First-principles data

Calculations on Ni occupying Ru sites at the coincidence-lattice interface of RuAl(110) against Si-terminated SiC(111) of the 3C polytype (solute on an Ru site 3.4 Å from the interface, one per 1.64 nm², 13:20 cell match, 16.1° rotation, SiC strain 0.8% and -1.3%) with DFT (r2SCAN) (remark: not checked against measurements; an idealized interface, with no sites tried inside the SiC) yield a segregation energy from a substitutional site in bulk RuAl (negative if bound) of -0.02 eV.